Calculations on a slab model of the (100) surface of Sn<sub>2</sub>AgRh<sub>2</sub> (~11 Å thick, indexed on the ordered crystal's axes, outermost Rh replaced by Co) with LDA yield a magnetic moment of 0.14 μB/atom.